Formula; Space group; Case; Functional; Remark; Result
LiFeRh4Ga6; #12; -; r²SCAN; -; formation energy -0.54 eV per atom
Sr2YBiSe5; #62; -; r²SCAN; -; formation energy -1.74 eV per atom
SrY2O4; #174; -; r²SCAN; -; formation energy -3.58 eV per atom
WSe4; #12; spin-unpolarized; r2SCAN+rVV10; -; volume 24.4 Å³ per atom
Mn3Co; Immm; -; r²SCAN; the magnetic order is undecided; "largest atomic moment 3.49 μB; magnetisation 0.00 T; size of the spin polarisation at Fermi level 0.00 %; lead of parallel spins over the best other order -215 meV per magnetic atom"
HfTiMn3SiH3; #186; -; PBEsol; -; volume 9.7 Å³ per atom
ordered In0.5Ga1.5O3; #15; -; PET-MAD, harmonic, on a structure that the potential relaxed and DFT didn't; -; "lowest optical phonon at Γ (negative if imaginary) by a learned potential 84 cm⁻¹; highest phonon at Γ without the LO shift by a learned potential 742 cm⁻¹; lowest phonon among the waves that double the cell (negative if imaginary) by a learned potential 60 cm⁻¹; most imaginary phonon (negative, or 0 if there is none) by a learned potential 0 cm⁻¹; top of the phonon spectrum by a learned potential 768 cm⁻¹; mean phonon frequency by a learned potential 374 cm⁻¹"
ZrTaN3; #62; -; r²SCAN; -; "shear modulus 149.8 GPa; Young's modulus 382 GPa"
corundum-type Ti2O3; R-3c; (0001) surface; r²SCAN; -; surface energy 1.84 J/m²
Sr2LaGaS5; #62; -; r²SCAN; -; formation energy -1.91 eV per atom
Cu3Zn2O5; #2; -; r²SCAN; -; volume 11.3 Å³ per atom
MnScTi4Se12; #162; element: Mg; r2SCAN+rVV10; -; calculated band gap once filled with Mg 0.00 eV